compound, symmetry, theory, volume [Å³ per atom]
Ag₁₆Hg₇Ge₈NbO₃₂, #1, r²SCAN, 15.1